DFT results

According to r²SCAN, InTiNbN₄ in Ima2, No. 46 (remark: without LO-TO splitting) has a highest Γ-point phonon frequency of 858 cm^-1.
According to r²SCAN, PbO in P4/nmm (remark: without LO-TO splitting) has a highest Γ-point phonon frequency of 414 cm^-1.
At the r²SCAN level, MgAlSiN₃ in Cc, No. 9 (remark: without LO-TO splitting) shows a highest Γ-point phonon frequency of 903 cm^-1.
At the r2SCAN+rVV10 level, ordered GeTe₀.₅Se₀.₅ in R3m, No. 160 (remark: without LO-TO splitting) shows a highest Γ-point phonon frequency of 199 cm^-1.
According to r²SCAN, strontium thiocyanate in C2/m, No. 12 (remark: without LO-TO splitting) has a highest Γ-point phonon frequency of 2104 cm^-1.
According to r2SCAN+rVV10, Li₄ZnAs₂ in R3m, No. 160 (remark: without LO-TO splitting) has a highest Γ-point phonon frequency of 481 cm^-1.
At the r²SCAN level, Hf₃GeO₈ in P2/c, No. 13 (remark: without LO-TO splitting) shows a highest Γ-point phonon frequency of 768 cm^-1.
According to r2SCAN+rVV10, Zr₂O₃(CNO)₂ in P-1, No. 2 (remark: without LO-TO splitting) has a highest Γ-point phonon frequency of 2265 cm^-1.